Computed values

4H-SiC (P63mc) doped with 7.6×10²⁰ cm⁻³ Al (1.56% of the C sublattice), dopants: neutral and periodic, site: hexagonal, neighbors: 4 Si, lattice: undoped r2SCAN, site symmetry: 3m, SOC: off
functional: TASK on r2SCAN geometries
remark: not checked against measurements; another form is close in energy, and other methods may prefer it
calculated Δ(EC − EV) on doping for the host-like band edges: 0.108 eV

gas-phase reaction ZnMe(NHMe) → ZnHMe + HN=CH2
functional: PBE0-D3(BJ)
magnitude of the imaginary frequency at the transition state: 595 1/cm
breaking C-H bond length in the transition state: 1.693 Å
breaking Zn-N bond length in the transition state: 2.078 Å
forming Zn-H bond length in the transition state: 1.660 Å